DFT results

[r2SCAN+rVV10] Sr(0001) on a MgO(100) substrate (remark: this method failed a lab check: work of separation): work of separation W_sep = 0.32 J m-2
[r2SCAN+rVV10] ZnAl2S4(111) on a KTbS2(0001) substrate: work of separation W_sep = 1.03 J m-2, closest atomic contact across the interface = 2.18 angstrom, potential step due to the interface dipole = 3.04 eV
[r2SCAN+rVV10] Ti5Si4(001) on a Cu2MgSiSe4(110) substrate (remark: this method failed a lab check: work of separation): work of separation W_sep = 1.36 J m-2
[r2SCAN+rVV10] Ni(001) bonded to YF3(001) (β-YF3 type) (remark: this method failed a lab check: a work of adhesion's change between two substrates): work of separation W_sep = 0.90 J m-2, W_adh (upper limit 2 × metal surface energy) = 0.90 J m-2, Young–Dupré contact angle = 134 deg